First-principles data

According to r2SCAN, the Σ11 (77-1)/(-5-57)[1-10] asymmetric tilt grain boundary in fcc Ir has a shortest Ir-Ir distance of 2.45 Å.